DFT results

amorphous InGaZnO_x (In/Ga/Zn molar ratio 2/2/1), O atom (bonded to 1 In, 1 Ga and 1 Zn; to 1 In, 1 Ga and 2 Zn without the defect; 3.08 Å from the defect) at interstitial H (charge -1; as H on metal; nearest metals Ga at 1.6 Å, Ga at 2.4 Å, Zn at 2.5 Å, Zn at 3.0 Å and In at 3.5 Å) by LAK on r2SCAN geometries (remark: such values missed their lab check; a learned potential made the glass; usually not the lowest form at this charge; includes a lasting rearrangement of the glass) => ¹⁷O quadrupole coupling constant (C_Q) 4.86 MHz
gallium zinc oxide (amorphous, 1 Ga per 5 Zn), O atom (bonded to 4 Zn at 1.92 to 2.03 Å), pristine, quenched model 1 by HSE06 on r2SCAN geometries (remark: such values missed their lab check; a learned potential made the glass) => ¹⁷O quadrupole coupling constant (C_Q) 1.65 MHz
a-InGaZnO4 obtained at a quenching rate of 3 K ps⁻¹, O atom (bonded to 1 In and 4 Zn at 1.96 to 2.40 Å), pristine, quenched model 5 by r2SCAN with semicore states (remark: such values missed their lab check; a learned potential made the glass) => ¹⁷O quadrupole coupling constant (C_Q) -2.09 MHz
amorphous InGaZnO_x (In/Ga/Zn molar ratio 1/3/2), O atom (bonded to 2 Ga and 1 Zn; 3.53 Å from the defect) at interstitial H (charge +1; as a hydroxyl; nearest metals Ga at 2.4 Å, In at 2.7 Å, In at 2.7 Å, Ga at 3.0 Å and Zn at 3.3 Å) by HSE06 on r2SCAN geometries (remark: such values missed their lab check; a learned potential made the glass) => ¹⁷O quadrupole coupling constant (C_Q) 5.95 MHz
amorphous InGaZnO_x (In/Ga/Zn molar ratio 3/1/2), O atom (bonded to 1 In, 1 Ga and 2 Zn; 2.50 Å from the defect) at an O vacancy holding two H (charge 0; as two H on metals; the missing O was bonded to 1 In, 1 Ga and 2 Zn; nearest metals Zn at 1.9 Å, Ga at 1.9 Å, Zn at 2.2 Å, In at 2.8 Å and Ga at 3.4 Å) by LAK on r2SCAN geometries (remark: such values missed their lab check; a learned potential made the glass) => ¹⁷O quadrupole coupling constant (C_Q) -2.03 MHz
amorphous In-Zn oxide (In:Zn = 5:1), O atom (bonded to 3 In and 1 Zn; 3.80 Å from the defect) at interstitial H (charge +1; as a hydroxyl; nearest metals In at 2.5 Å, In at 2.7 Å, In at 2.8 Å, In at 2.8 Å and In at 2.9 Å) by HSE06 on r2SCAN geometries (remark: such values missed their lab check; a learned potential made the glass) => ¹⁷O quadrupole coupling constant (C_Q) -3.20 MHz
indium gallium oxide (amorphous, 1 In per 1 Ga), O atom (bonded to 2 In and 2 Ga; 3.30 Å from the defect) at an O vacancy (charge 0; the missing O was bonded to 1 In and 2 Ga; nearest metals Ga at 1.4 Å, Ga at 1.6 Å, In at 2.6 Å, In at 3.8 Å and In at 3.9 Å) by HSE06 on r2SCAN geometries (remark: such values missed their lab check; a learned potential made the glass) => ¹⁷O quadrupole coupling constant (C_Q) -3.07 MHz
indium gallium oxide (amorphous, 1 In per 2 Ga), O atom (bonded to 2 In and 2 Ga; 3.71 Å from the defect) at an O vacancy holding one H (charge -1; as H on metal; the missing O was bonded to 4 In; nearest metals In at 2.0 Å, In at 2.1 Å, In at 2.2 Å, In at 2.8 Å and Ga at 3.3 Å) by DFT (r2SCAN) (remark: such values missed their lab check; a learned potential made the glass; metals trap two of the electrons, and in HSE06 such forms are almost never as stable as charge +1) => ¹⁷O quadrupole coupling constant (C_Q) 3.08 MHz, EFG asymmetry parameter η 0.30
amorphous InGaZnO_x (In/Ga/Zn molar ratio 2/1/1), O atom (bonded to 2 In and 2 Zn; 3.64 Å from the defect) at interstitial H (charge -1; as a hydroxyl; nearest metals Zn at 2.5 Å, Ga at 2.8 Å, In at 2.8 Å, In at 3.0 Å and In at 3.0 Å) by HSE06 on r2SCAN geometries (remark: such values missed their lab check; a learned potential made the glass; it may ionize in a larger cell; metals trap two of the electrons, and in HSE06 such forms are almost never as stable as charge +1) => ¹⁷O quadrupole coupling constant (C_Q) -1.74 MHz
amorphous InGaZnO_x (In/Ga/Zn molar ratio 5/1/6), O atom (bonded to 1 In and 3 Zn at 1.90 to 2.17 Å), pristine, quenched model 4 by DFT (r2SCAN) (remark: such values missed their lab check; a learned potential made the glass) => ¹⁷O quadrupole coupling constant (C_Q) 1.90 MHz, EFG asymmetry parameter η 0.43
amorphous In-Ga-Zn oxide (In:Ga:Zn = 1:1:2), O atom (bonded to 2 In and 1 Zn; 2.68 Å from the defect) at interstitial H (charge +1; as a hydroxyl; nearest metals Zn at 2.2 Å, Zn at 2.5 Å, Zn at 2.5 Å, In at 2.7 Å and Zn at 3.1 Å) by DFT (r2SCAN) (remark: such values missed their lab check; a learned potential made the glass) => ¹⁷O quadrupole coupling constant (C_Q) 4.85 MHz, EFG asymmetry parameter η 0.45
amorphous InGaZnO_x (In/Ga/Zn molar ratio 2/1/2), O atom (neighbours Zn at 1.94 Å (which has 3 O), In at 2.13 Å (4 O), In at 2.16 Å (5 O), In at 2.37 Å (5 O); 2.38 Å from the defect) at an O vacancy holding one H (charge +1; as H on metal; the missing O was bonded to 3 In and 1 Zn; nearest metals Zn at 1.8 Å, In at 2.2 Å, In at 2.4 Å, In at 2.6 Å and In at 3.2 Å) by LAK on r2SCAN geometries (remark: such values missed their lab check; a learned potential made the glass; the sign means little, as η is near 1) => ¹⁷O quadrupole coupling constant (C_Q) 1.47 MHz, EFG asymmetry parameter η 0.77
indium gallium oxide (amorphous, 1 In per 5 Ga), O atom (bonded to 2 In and 2 Ga; 3.07 Å from the defect) at interstitial H (charge -1; as H on metal; nearest metals Ga at 1.6 Å, Ga at 2.0 Å, Ga at 2.4 Å, In at 3.1 Å and Ga at 3.2 Å) by LAK on r2SCAN geometries (remark: such values missed their lab check; a learned potential made the glass; usually not the lowest form at this charge; the sign means little, as η is near 1) => ¹⁷O quadrupole coupling constant (C_Q) -1.56 MHz
indium zinc oxide (amorphous, 1 In per 1 Zn), O atom (bonded to 2 In and 2 Zn; 3.09 Å from the defect) at interstitial H (charge -1; as H on metal; nearest metals Zn at 1.7 Å, Zn at 1.8 Å, In at 2.2 Å, Zn at 3.3 Å and Zn at 3.3 Å) by HSE06 on r2SCAN geometries (remark: such values missed their lab check; a learned potential made the glass; usually not the lowest form at this charge; includes a lasting rearrangement of the glass) => ¹⁷O quadrupole coupling constant (C_Q) 3.37 MHz
amorphous InGaZnO_x (In/Ga/Zn molar ratio 4/2/3), O atom (bonded to 1 In, 2 Ga and 1 Zn; to 1 In, 1 Ga and 1 Zn without the defect; 2.51 Å from the defect) at interstitial H (charge -1; as a hydroxyl; nearest metals Zn at 2.5 Å, In at 2.7 Å, In at 2.7 Å, In at 2.9 Å and Ga at 3.1 Å) by HSE06 on r2SCAN geometries (remark: such values missed their lab check; a learned potential made the glass; it may ionize in a larger cell; metals trap two of the electrons, and in HSE06 such forms are almost never as stable as charge +1) => ¹⁷O quadrupole coupling constant (C_Q) 2.14 MHz
amorphous InGaZnO_x (In/Ga/Zn molar ratio 4/1/1), O atom (bonded to 2 In and 1 Ga; 3.63 Å from the defect) at an O vacancy holding two H (charge 0; as two H on metals; the missing O was bonded to 4 In; nearest metals In at 2.2 Å, In at 2.2 Å, In at 2.2 Å, In at 2.3 Å and In at 3.7 Å) by DFT (r2SCAN) (remark: such values missed their lab check; a learned potential made the glass; includes a lasting rearrangement of the glass) => ¹⁷O quadrupole coupling constant (C_Q) 5.20 MHz, EFG asymmetry parameter η 0.22
amorphous InGaZnO_x (In/Ga/Zn molar ratio 5/1/3), O atom (bonded to 2 In and 2 Zn; 3.59 Å from the defect) (the lower in coupling of 2 such) at interstitial H (charge +1; as a hydroxyl; nearest metals Zn at 2.6 Å, In at 2.8 Å, Zn at 2.8 Å, In at 2.9 Å and Ga at 3.0 Å) by HSE06 on r2SCAN geometries (remark: such values missed their lab check; a learned potential made the glass; includes a lasting rearrangement of the glass; the sign means little, as η is near 1) => ¹⁷O quadrupole coupling constant (C_Q) -1.73 MHz
a-Ga2O3, O atom (bonded to 3 Ga; 3.37 Å from the defect) at an O vacancy holding two H (charge 0; as two H on metals; the missing O was bonded to 4 Ga; nearest metals Ga at 1.8 Å, Ga at 2.1 Å, Ga at 2.2 Å, Ga at 2.3 Å and Ga at 3.2 Å) by DFT (r2SCAN) (remark: such values missed their lab check; a learned potential made the glass) => ¹⁷O quadrupole coupling constant (C_Q) 5.60 MHz, EFG asymmetry parameter η 0.38
amorphous InGaZnO_x (In/Ga/Zn molar ratio 1/3/6), O atom (bonded to 1 Ga and 2 Zn; 3.10 Å from the defect) at interstitial H (charge -1; as H on metal; nearest metals Ga at 1.6 Å, Zn at 1.9 Å, Zn at 2.6 Å, Ga at 2.7 Å and Ga at 3.1 Å) by DFT (r2SCAN) (remark: such values missed their lab check; a learned potential made the glass; usually not the lowest form at this charge) => ¹⁷O quadrupole coupling constant (C_Q) 4.27 MHz, EFG asymmetry parameter η 0.89
amorphous Ga-Zn oxide (Ga:Zn = 1:1), O atom (bonded to 1 Ga and 3 Zn; 3.49 Å from the defect) at interstitial H (charge +1; as a hydroxyl; nearest metals Ga at 2.4 Å, Ga at 2.5 Å, Ga at 2.5 Å, Zn at 2.6 Å and Zn at 2.7 Å) by DFT (r2SCAN) (remark: such values missed their lab check; a learned potential made the glass) => ¹⁷O quadrupole coupling constant (C_Q) 2.57 MHz, EFG asymmetry parameter η 0.13
gallium zinc oxide (amorphous, 5 Ga per 1 Zn), O atom (bonded to 3 Ga at 1.79 to 2.22 Å), pristine, quenched model 1 by r2SCAN with semicore states (remark: such values missed their lab check; a learned potential made the glass) => ¹⁷O quadrupole coupling constant (C_Q) -5.44 MHz
amorphous Ga-Zn oxide (Ga:Zn = 1:2), O atom (bonded to 1 Ga and 2 Zn; 2.93 Å from the defect) at interstitial H (charge -1; as H on metal; nearest metals Zn at 1.6 Å, Zn at 1.8 Å, Zn at 2.8 Å, Zn at 3.2 Å and Ga at 3.3 Å) by LAK on r2SCAN geometries (remark: such values missed their lab check; a learned potential made the glass; usually not the lowest form at this charge; includes a lasting rearrangement of the glass) => ¹⁷O quadrupole coupling constant (C_Q) 4.40 MHz
gallium zinc oxide (amorphous, 2 Ga per 1 Zn), O atom (bonded to 2 Ga and 2 Zn; to 2 Ga and 1 Zn without the defect; 2.82 Å from the defect) at an O vacancy (charge +2; the missing O was bonded to 2 Ga and 2 Zn; nearest metals Ga at 1.8 Å, Zn at 2.3 Å, Zn at 2.6 Å, Ga at 2.6 Å and Zn at 3.0 Å) by HSE06 on r2SCAN geometries (remark: such values missed their lab check; a learned potential made the glass; includes a lasting rearrangement of the glass) => ¹⁷O quadrupole coupling constant (C_Q) -3.04 MHz
amorphous InGaZnO_x (In/Ga/Zn molar ratio 3/1/1), O atom (bonded to 4 In; 2.66 Å from the defect) at an O vacancy holding one H (charge -1; as H on metal; the missing O was bonded to 3 In; nearest metals In at 1.8 Å, In at 2.0 Å, In at 2.5 Å, Zn at 2.6 Å and In at 3.6 Å) by DFT (r2SCAN) (remark: such values missed their lab check; a learned potential made the glass; metals trap two of the electrons, and in HSE06 such forms are almost never as stable as charge +1) => ¹⁷O quadrupole coupling constant (C_Q) -2.06 MHz, EFG asymmetry parameter η 0.77
amorphous InGaZnO_x (In/Ga/Zn molar ratio 10/1/1), O atom (bonded to 3 In; 3.80 Å from the defect) at interstitial H (charge +1; as a hydroxyl; nearest metals In at 2.5 Å, In at 2.6 Å, In at 2.8 Å, In at 2.9 Å and In at 2.9 Å) by HSE06 on r2SCAN geometries (remark: such values missed their lab check; a learned potential made the glass; the structure isn't a minimum in HSE06; includes a lasting rearrangement of the glass) => ¹⁷O quadrupole coupling constant (C_Q) -4.08 MHz